vacancy-ordered double perovskite Cs2TeI6 was studied in HSE06@PBE, where its calculated smallest direct gap equals 2.151 eV.
SnFeGe (space group #46) (spins ferromagnetic) was studied in PBE+D2, where its density of states within about 0.4 eV of the Fermi level equals 0.596 states/eV per atom, its spin polarisation near the Fermi level equals -23.65 % and its largest spin moment on one atom equals 1.679 μB.